DFT results

Crystal & Space group & Functional & Bulk modulus [GPa] \\
\hline
GaGeO$_2$ & R$\bar{3}$m, no. 166 & r2SCAN & 151 \\